* Ge₂Sc₅Te₂ in Cmce, orthorhombic: HISS density of states within about 0.4 eV of the Fermi level 0.621 states/eV per atom
* P₂Pd₅Sr₂ in P4/mmm, tetragonal: r²SCAN density of states within about 0.4 eV of the Fermi level 0.354 states/eV per atom